First-principles data

Q: What does r2SCAN+rVV10 give for initially unpassivated palladium (110) surface with chlorine adsorbed to an areal density of 4.7 atoms/nm² (0.86 nm^2 surface supercell) (remark: its electronic state is in doubt; r2SCAN+rVV10's magnetism here may be an artefact)?
A: The average Bader charge on added Cl atoms coordinated to 2 Pd is -0.42 e and the mean Cl-Pd bond length for added Cl bonded to 2 Pd is 2.400 Å.

Q: What does r2SCAN+rVV10 give for a rearranged form of bare β-Ga2O3(010), after adsorbing 10.2 HBr per nm² (1.37 nm² cell) (remark: a rebuilt layer, which a real surface needn't reach)?
A: The average Bader charge on added H atoms coordinated to 1 O is 0.61 e and the mean H-O bond length for added H bonded to 1 O is 0.983 Å.

Q: What does r2SCAN+rVV10 give for HF/hydroxylated Y$_2$O$_3$(111) (bixbyite, 1.0 HF per nm² adsorbed on a surface with 3.1 bridging OH per nm²) (1.94 nm^2 surface supercell)?
A: The average Bader charge on added F atoms coordinated to 3 Y is -0.86 e and the mean F-Y bond length for added F bonded to 3 Y is 2.473 Å.

Task: estimate the r2SCAN+rVV10 result for the initially bare (10-10) surface of AlN after replacing 1.1 N per nm² with 3 Br each (0.93 nm^2 surface supercell).
Answer: average Bader charge on added Br atoms coordinated to 1 Al -0.82 e and mean Br-Al bond length for added Br bonded to 1 Al 2.304 Å

Q: What does r2SCAN+rVV10 give for m-HfO$_2$(001) with 7.6 bridging OH nm⁻², after Br substitution of 3.8 OH nm⁻² (1.05 nm^2 surface supercell)?
A: The average Bader charge on added Br atoms coordinated to 1 Hf is -0.67 e and the mean Br-Hf bond length for added Br bonded to 1 Hf is 2.697 Å.

Task: estimate the r2SCAN+rVV10 result for Si(111):H with one H on every top-layer Si atom, after uptake of 2.6 HF per nm² (1.15 nm^2 surface supercell) (remark: a rebuilt layer, which a real surface needn't reach).
Answer: average Bader charge on added F atoms coordinated to 1 Si -0.87 e and mean F-Si bond length for added F bonded to 1 Si 1.581 Å

Task: estimate the r2SCAN+rVV10 result for a rearranged OH-bearing amorphous InGaZnO$_4$ surface at an adsorbed HCl coverage of 3.4 nm⁻² (1.16 nm^2 surface supercell) (remark: a rebuilt layer, which a real surface needn't reach; one patch of a glass that a learned potential made).
Answer: average Bader charge on added H atoms coordinated to 1 O 0.62 e and mean H-O bond length for added H bonded to 1 O 0.998 Å

Q: What does r2SCAN+rVV10 give for initially bare anatase TiO2(101), after replacing 0.9 O per nm² by 2 Br each (1.16 nm² cell)?
A: The average Bader charge on added Br atoms coordinated to 2 Ti is -0.53 e and the mean Br-Ti bond length for added Br bonded to 2 Ti is 2.627 Å.

Task: estimate the r2SCAN+rVV10 result for Si0.5Ge0.5(100)-(2×1), with one H on each dimer atom, after replacing 4.9 H per nm² by F (1.23 nm² cell) (remark: a rebuilt layer, which a real surface needn't reach; one random arrangement of the alloy).
Answer: average Bader charge on added F atoms coordinated to 1 Si -0.87 e and mean F-Si bond length for added F bonded to 1 Si 1.591 Å

Q: What does r2SCAN+rVV10 give for initially bare α-Al2O3(0001), after adsorbing 7.3 HBr per nm² (1.37 nm² cell) (remark: a rebuilt layer, which a real surface needn't reach)?
A: The average Bader charge on added Br atoms coordinated to 1 Al is -0.78 e and the mean Br-Al bond length for added Br bonded to 1 Al is 2.255 Å.

Q: What does r2SCAN+rVV10 give for rearranged NH$_2$/NH-terminated amorphous Si$_3$N$_4$ after adsorption of 6.9 HF/nm² (1.16 nm^2 surface supercell) (remark: a rebuilt layer, which a real surface needn't reach; one patch of a glass that a learned potential made)?
A: The average Bader charge on added H atoms coordinated to 1 N is 0.39 e and the mean H-N bond length for added H bonded to 1 N is 1.013 Å.

Task: estimate the r2SCAN+rVV10 result for initially bare Cu(110), after adsorbing 16.7 H per nm² (0.72 nm² cell) (remark: a rebuilt layer, which a real surface needn't reach).
Answer: average Bader charge on added H atoms coordinated to 3 Cu -0.30 e and mean H-Cu bond length for added H bonded to 3 Cu 1.718 Å

Task: estimate the r2SCAN+rVV10 result for α-quartz SiO2(0001) with 9.7 geminal silanols per nm², after replacing 3.5 OH per nm² by Cl (1.44 nm² cell).
Answer: average Bader charge on added Cl atoms coordinated to 1 Si -0.78 e and mean Cl-Si bond length for added Cl bonded to 1 Si 2.027 Å

Q: What does r2SCAN+rVV10 give for Mo(110), with half a layer of O in threefold hollows (2×1), after adsorbing 10.7 F per nm² (1.12 nm² cell) (remark: a rebuilt layer, which a real surface needn't reach)?
A: The average Bader charge on added F atoms coordinated to 3 Mo is -0.68 e and the mean F-Mo bond length for added F bonded to 3 Mo is 2.192 Å.

Task: estimate the r2SCAN+rVV10 result for initially unpassivated nickel (100) surface with sulfur adsorbed to an areal density of 4.2 atoms/nm² (0.96 nm^2 surface supercell).
Answer: average Bader charge on added S atoms coordinated to 4 Ni -0.58 e and mean S-Ni bond length for added S bonded to 4 Ni 2.189 Å

Task: estimate the r2SCAN+rVV10 result for initially unpassivated aluminum (100) surface with hydrogen adsorbed to an areal density of 12.6 atoms/nm² (1.27 nm^2 surface supercell).
Answer: average Bader charge on added H atoms coordinated to 2 Al -0.85 e and mean H-Al bond length for added H bonded to 2 Al 1.748 Å